When an O atom (neighbours Ga at 1.77 Å (which has 4 O), Ga at 1.79 Å (5 O)) in gallium zinc oxide (amorphous, 5 Ga per 1 Zn) (pristine, quenched model 1) is calculated with HSE06 ΔSCF on r2SCAN geometries (remark: not checked against measurements; a learned potential made the glass), the O 1s core-level binding energy shift relative to the O average in the defect-free film is -1.02 eV.

We ran HSE06 ΔSCF on r2SCAN+rVV10 geometries on an O atom (in H3OSi; bonded to H and Si; accepting an H bond from O, donating an H bond to O) of the adsorbed product of the step O-SiH2I* + H2O → O-SiH2(OH)* + HI (earlier: SiH2I2 binds at O-H and loses I as HI) on a-SiO₂ (4.1 OH/nm²) (adsorption density 0.69 nm⁻²) (remark: not checked against measurements; one small patch, and a learned potential made the glass; the surface is metastable, as it has a lower form; the product may have lower forms) and found that its O 1s binding energy shift relative to O bonded to 2 H in gas-phase H₂O is -1.56 eV.

When an O atom (neighbours Zn at 1.92 Å (which has 3 O), Ga at 1.92 Å (4 O), Zn at 1.99 Å (4 O); 2.44 Å from the defect) at an O vacancy holding one H (charge +1; as H on metal; the missing O was bonded to 2 Ga and 1 Zn; nearest metals Ga at 1.8 Å, Ga at 2.1 Å, Zn at 2.7 Å, In at 3.6 Å and In at 3.9 Å) in amorphous InGaZnO4 of low density (5.24 g/cm³) is calculated with LAK ΔSCF on r2SCAN geometries (remark: not checked against measurements; a learned potential made the glass; without the cell's charged background, about 0.2 eV higher per unit of positive charge), the O 1s core-level binding energy shift relative to the O average in the defect-free film is 0.22 eV.

We ran PBEsol ΔSCF on r2SCAN geometries on an O atom (bonded to 1 Ti at 1.83 Å and 1 Ta at 1.86 Å with an angle of 121°; 1.8 Å into the amorphous Ta2O5 from the electrode's outer plane) in a stack of amorphous Ta₂O₅ layer between (001)-oriented TiN electrodes with an additional 5.2 oxygen atoms per square nanometre (remark: atoms' shifts narrowly missed their lab check; one small model of the interface; the shift's zero is unsure by a few tenths of an eV) and found that its O 1s core-electron binding energy shift (ΔCEBE), zeroed at the mean for amorphous Ta₂O₅ lying 3 to 5.5 Å from the metal is -0.62 eV, its initial-state component of the O 1s BE shift (vs. mean BE 3–5.5 Å from the metal in a-Ta₂O₅) is -0.11 eV and its final-state term of ΔE_B(O 1s) relative to the mean line 3–5.5 Å from the metal in a-Ta₂O₅ is -0.51 eV.

We ran r2SCAN ΔSCF on an O atom (of a hydroxyl; neighbours Ga at 1.89 Å (which has 4 O), Ga at 2.19 Å (5 O); H at 0.999 Å; 1.0 Å from the defect) at an O vacancy holding two H (charge +2; as one H on metal and a hydroxyl; the missing O was bonded to 1 In, 2 Ga and 1 Zn; nearest metals Ga at 1.7 Å, Ga at 2.2 Å, In at 2.4 Å, Zn at 2.5 Å and Zn at 3.6 Å) in amorphous In-Ga-Zn oxide (In:Ga:Zn = 1:2:1) (remark: a learned potential made the glass; without the cell's charged background, about 0.2 eV higher per unit of positive charge) and found that its O 1s core-level binding energy shift relative to the O average in the defect-free film is 0.86 eV.

We ran PBEsol ΔSCF on HSE06 geometries on an O atom (bonded to 3 Al at 1.80 to 1.94 Å; 2.4 Å from the defect's centre; 2.7 Å into the amorphous Al2O3 from the interface) at an O vacancy (charge 0; 3.1 Å into the amorphous Al2O3 from the interface) in a stack of ZrO₂ on Al₂O₃ (both amorphous) (remark: atoms' shifts narrowly missed their lab check; one small model of the interface; includes a wider rearrangement of the stack; includes this model's interface dipole) and found that its ΔBE(O 1s) vs. the interior mean of defect-free amorphous ZrO₂ is 0.48 eV, its O 1s binding energy shift due to initial-state effects, relative to the line averaged over the interior of the amorphous ZrO₂ before the defect is introduced is -0.36 eV and its final-state relaxation component of the oxygen 1s photoemission shift from the average line inside the amorphous ZrO₂ before the defect is introduced is 0.84 eV.

We ran r2SCAN ΔSCF on an O atom (neighbours Zn at 1.95 Å (which has 4 O), Zn at 1.96 Å (4 O), Zn at 1.98 Å (4 O), Zn at 2.04 Å (4 O)) in indium zinc oxide (amorphous, 1 In per 5 Zn) (pristine, quenched model 1) (remark: not checked against measurements; a learned potential made the glass) and found that its O 1s core-level binding energy shift relative to the O average in the defect-free film is 0.25 eV.

When Sn on Al's site in rhombohedral LaAlO3 in R-3c (charge +1, atom: O with 1 Al at 1.87 Å, 1 Sn at 2.00 Å and 4 La at 2.51 to 3.02 Å, 2.0 Å from the defect) is calculated with HSE06 ΔSCF on r2SCAN geometries (remark: such values missed their lab check), the E_B(O 1s) − E_B(O 1s, perfect crystal) is 0.58 eV.

We ran LAK ΔSCF on r2SCAN geometries on an O atom (of a hydroxyl; neighbours Ga at 1.92 Å (which has 5 O), Zn at 1.94 Å (5 O); H at 0.988 Å; 0.99 Å from the defect) at an O vacancy holding two H (charge +2; as one H on metal and a hydroxyl; the missing O was bonded to 2 In and 1 Ga; nearest metals In at 2.1 Å, In at 2.4 Å, Ga at 2.4 Å, Ga at 3.2 Å and Zn at 3.5 Å) in amorphous indium gallium zinc oxide with an atomic ratio of In:Ga:Zn = 3:1:2 (remark: a learned potential made the glass; without the cell's charged background, about 0.2 eV higher per unit of positive charge) and found that its O 1s core-level binding energy shift relative to the O average in the defect-free film is 1.44 eV.

We ran HSE06 ΔSCF on an O atom (bonded to 2 Si at 1.71 to 1.77 Å and 1 Hf at 2.13 Å; 1.5 Å from the defect's centre; 0.7 Å into the amorphous SiO2 from the interface) at an O vacancy (charge +2; 0.3 Å into the amorphous HfO2 from the interface) in a stack of HfO₂ on SiO₂ (both amorphous) (remark: atoms' shifts narrowly missed their lab check; one small model of the interface; includes a wider rearrangement of the stack; atoms move off their sites; includes this model's interface dipole) and found that its ΔBE(O 1s) vs. the interior mean of defect-free amorphous HfO₂ is 3.74 eV.

We ran PBEsol ΔSCF on HSE06+D3(BJ) geometries on an O atom (bonded to 2 Hf at 1.94 to 1.99 Å with an angle of 110°; 0.0 Å from the defect's centre; 1.2 Å into the amorphous HfO2 from the interface) at an O dangling bond (backed by two Hf) (charge -1; 1.2 Å into the amorphous HfO2 from the interface) in a stack of 1L WS₂ covered by amorphous HfO₂ (remark: atoms' shifts narrowly missed their lab check; one small model of the interface) and found that its ΔBE (O 1s, same atom, with defect minus without) is -2.32 eV, its initial-state O 1s binding energy shift relative to the same atom in the defect-free structure is -1.51 eV and its contribution of final-state screening to the oxygen 1s XPS shift compared with the same atom without the defect is -0.81 eV.

We ran HSE06 ΔSCF on r2SCAN geometries on an oxygen–magnesium defect pair (O_C–Mg_C) in C in Fd-3m, no. 227 (charge -2, atom: O with 2 C at 1.38 Å and 1 Mg at 1.72 Å, part of the defect) (remark: such values missed their lab check) and found that its ΔE_B(O 1s) relative to O_i (q = 0) is -0.94 eV.

We ran LAK ΔSCF on r2SCAN geometries on an O atom (neighbours In at 2.09 Å (which has 5 O), In at 2.13 Å (4 O), Zn at 2.17 Å (4 O), In at 2.39 Å (5 O); 1.39 Å from the defect) at an O vacancy (charge +2; the missing O was bonded to 4 In; nearest metals In at 2.1 Å, In at 2.4 Å, In at 2.6 Å, In at 2.6 Å and Zn at 3.4 Å) in amorphous indium gallium zinc oxide with an atomic ratio of In:Ga:Zn = 10:1:1 (remark: not checked against measurements; a learned potential made the glass; without the cell's charged background, about 0.2 eV higher per unit of positive charge) and found that its O 1s core-level binding energy shift relative to the O average in the defect-free film is 1.16 eV.

We ran PBEsol ΔSCF on r2SCAN+rVV10 geometries on an O atom (in H2O, which has no bond to the surface; bonded to 2 H; accepting an H bond from O) of reacted H2O2 (split into OH (with H from the slab, on Si) and H2O (with no bond to the surface)) on 4H-SiC(0001), with one H on each top Si atom (coverage 1.02 per nm²) (remark: not checked against measurements; other products may be lower) and found that its O 1s core-electron binding energy shift (ΔCEBE) from the O with bonded neighbours H and O in H₂O₂ vapour is -1.77 eV.

When an O atom (neighbours Zn at 1.93 Å (which has 4 O), In at 2.07 Å (5 O), In at 2.16 Å (5 O); 2.56 Å from the defect) at interstitial H (charge -1; as H on metal; nearest metals In at 1.9 Å, Zn at 2.0 Å, In at 2.0 Å, Ga at 3.2 Å and In at 3.5 Å) in amorphous indium gallium zinc oxide with an atomic ratio of In:Ga:Zn = 4:1:1 is calculated with LAK ΔSCF on r2SCAN geometries (remark: not checked against measurements; a learned potential made the glass; usually not the lowest form at this charge; without the cell's charged background, about 0.2 eV higher per unit of positive charge), the O 1s core-level binding energy shift relative to the O average in the defect-free film is -0.85 eV.

We ran r2SCAN ΔSCF on HSE06 geometries on an O atom (bonded to 2 Si at 1.60 to 1.61 Å with an angle of 149°; 5.5 Å into the amorphous SiO2 from the interface) in a stack of SiO2 on Si(111) (remark: atoms' shifts narrowly missed their lab check; one small model of the interface) and found that its O 1s BE shift (reference: mean peak position inside the amorphous SiO₂ film) is -0.05 eV.